Computed values

Calculations on Mn2ZrO6 (P-31m) (cell parameters taken from TiMn2O6) with PBEsol yield a magnetic moment of 0.67 μB/atom. Calculations on MnMgGe (P4/nmm) with r2SCAN+rVV10 yield a magnetic moment of 1.16 μB/atom.